Computed values

tetragonal YLi2B2C [No. 139] | PBEsol | density of states within about 0.2 eV of the Fermi level: 0.314 states/eV per atom | Drude plasma energy (mean over directions): 4.018 eV | Drude plasma energy (in the basal plane): 4.538 eV | Drude plasma energy (along c): 2.690 eV | resistivity times mean free path, ρλ (mean over directions): 16.31 10⁻¹⁶ Ω m² | resistivity times mean free path, ρλ (in the basal plane): 12.99 10⁻¹⁶ Ω m²
rhombohedral dibarium nitride [No. 166] | revPBE | density of states within about 0.2 eV of the Fermi level: 0.514 states/eV per atom | mean Fermi velocity: 3.212 10⁵ m/s
L12 scandium trialuminide | r²SCAN | density of states within about 0.2 eV of the Fermi level: 0.301 states/eV per atom | mean Fermi velocity: 7.845 10⁵ m/s
trigonal ZrWN [No. 156] | PBEsol | density of states within about 0.2 eV of the Fermi level: 0.312 states/eV per atom | mean Fermi velocity: 6.305 10⁵ m/s | shear modulus (Hill average): 124.5 GPa | Young's modulus (Hill average): 319.8 GPa | elastic constant C11: 431.0 GPa | elastic constant C12: 109.0 GPa
orthorhombic Nb2IrCu [No. 25] | PBE | density of states within about 0.2 eV of the Fermi level: 0.862 states/eV per atom | mean Fermi velocity: 3.239 10⁵ m/s
trigonal ditantalum boride [No. 164] | PBE | density of states within about 0.2 eV of the Fermi level: 0.746 states/eV per atom | mean Fermi velocity: 3.856 10⁵ m/s
hexagonal scandium monoselenide [No. 194], on the lattice of ScTe | r²SCAN | density of states within about 0.2 eV of the Fermi level: 0.767 states/eV per atom | mean Fermi velocity: 3.135 10⁵ m/s | shear modulus (Hill average): 24.22 GPa | Young's modulus (Hill average): 56.12 GPa | elastic constant C11: 52.23 GPa | elastic constant C12: -0.86 GPa
ThCr2Si2-type BaPd2As2 | PBEsol | density of states within about 0.2 eV of the Fermi level: 0.433 states/eV per atom | Drude plasma energy (mean over directions): 4.730 eV | Drude plasma energy (in the basal plane): 4.258 eV | Drude plasma energy (along c): 5.554 eV | resistivity times mean free path, ρλ (mean over directions): 14.47 10⁻¹⁶ Ω m² | resistivity times mean free path, ρλ (in the basal plane): 17.12 10⁻¹⁶ Ω m²
tetragonal TaHfC2 [No. 123] | WC | density of states within about 0.2 eV of the Fermi level: 0.268 states/eV per atom | mean Fermi velocity: 7.974 10⁵ m/s
cubic CsHgBr3 [No. 221] | PBE+D3(BJ) (remark: doubtful) | density of states within about 0.2 eV of the Fermi level: 0.145 states/eV per atom
TiMoC [P3m1] | LDA | density of states within about 0.2 eV of the Fermi level: 0.637 states/eV per atom | mean Fermi velocity: 2.039 10⁵ m/s
NaPd [Fd-3m] | PBEsol (remark: doubtful) | density of states within about 0.2 eV of the Fermi level: 0.372 states/eV per atom
tetragonal ZrGa3 [No. 139], on the lattice of TiGa3 | PBEsol | density of states within about 0.2 eV of the Fermi level: 0.257 states/eV per atom | mean Fermi velocity: 7.524 10⁵ m/s | Drude plasma energy (mean over directions): 5.304 eV | Drude plasma energy (in the basal plane): 5.433 eV | Drude plasma energy (along c): 5.037 eV | resistivity times mean free path, ρλ (mean over directions): 14.47 10⁻¹⁶ Ω m²
rock-salt NbC [Fm-3m] | RPBE+SOC | density of states within about 0.2 eV of the Fermi level: 0.358 states/eV per atom | mean Fermi velocity: 8.158 10⁵ m/s
cubic W3Ni [No. 221] | r²SCAN | density of states within about 0.2 eV of the Fermi level: 0.722 states/eV per atom | mean Fermi velocity: 5.504 10⁵ m/s | shear modulus (Hill average): 82.43 GPa | Young's modulus (Hill average): 225.8 GPa | elastic constant C11: 328.9 GPa | elastic constant C12: 268.6 GPa
cubic LaPb3 [No. 221], at 4 GPa | PBE | density of states within about 0.2 eV of the Fermi level: 0.662 states/eV per atom
ZrNi2Al [Fm-3m] | LDA | density of states within about 0.2 eV of the Fermi level: 0.780 states/eV per atom | mean Fermi velocity: 3.573 10⁵ m/s
tetragonal MoTaW2 [No. 99], on the lattice of TiTaW2 | optB88-vdW | density of states within about 0.2 eV of the Fermi level: 0.451 states/eV per atom | mean Fermi velocity: 7.199 10⁵ m/s
HfWMoC2 [R3m] | PBEsol | density of states within about 0.2 eV of the Fermi level: 0.668 states/eV per atom | Drude plasma energy (mean over directions): 4.820 eV | Drude plasma energy (in the basal plane): 4.720 eV | Drude plasma energy (along c): 5.014 eV | resistivity times mean free path, ρλ (mean over directions): 8.963 10⁻¹⁶ Ω m² | resistivity times mean free path, ρλ (in the basal plane): 9.116 10⁻¹⁶ Ω m²
L12 trinickel silicide, at 6 GPa | AM05 (remark: doubtful) | density of states within about 0.2 eV of the Fermi level: 0.438 states/eV per atom
cubic CaAl6 [No. 221] | PBEsol | density of states within about 0.2 eV of the Fermi level: 0.220 states/eV per atom | elastic constant C11: 86.75 GPa | elastic constant C12: 10.05 GPa | elastic constant C44: -13.83 GPa
Cu3Au-type HfIr3, +1.2% biaxial strain in the (001) plane | r²SCAN | density of states within about 0.2 eV of the Fermi level: 0.649 states/eV per atom | mean Fermi velocity: 5.125 10⁵ m/s | Drude plasma energy (mean over directions): 5.901 eV | Drude plasma energy (in the basal plane): 5.749 eV | Drude plasma energy (along c): 6.194 eV | resistivity times mean free path, ρλ (mean over directions): 8.383 10⁻¹⁶ Ω m²
cubic NbWMo2 [No. 225] | PBE | density of states within about 0.2 eV of the Fermi level: 0.489 states/eV per atom | mean Fermi velocity: 7.141 10⁵ m/s
orthorhombic elemental gallium [No. 64], +0.5% uniaxial strain along [100] | PBE | density of states within about 0.2 eV of the Fermi level: 0.221 states/eV per atom | mean Fermi velocity: 7.890 10⁵ m/s | energy relative to the unstrained cell: 0.104 meV/atom | uniaxial stress, positive in tension: 0.350 GPa